Within B3LYP-D4/C-PCM, the solvated intermediate in oxidation of the Ga-As bond of cluster Ga(OH)<sub>2</sub>(H<sub>2</sub>O)-AsH<sub>2</sub> (GaAs model) by H<sub>2</sub>O<sub>2</sub> in aqueous solution (6 further explicit waters, etchant at 1 mol/L, multistep oxidation; at this point: with the bond whole and a new group other than water on the metal) is found to have a Ga-As distance (bond to the leaving group) of 2.418 Å.

Within B3LYP-D4/C-PCM, intermediate, Ga-As cleavage in Ga(OH)<sub>2</sub>(H<sub>2</sub>O)-AsH<sub>2</sub> by H2O (aq), cluster model of GaAs (4 further explicit waters, in pure water, hydrolysis; at this point: with the bond whole and no new group other than water on the metal) is found to have a Ga-As distance (bond to the leaving group) of 2.974 Å.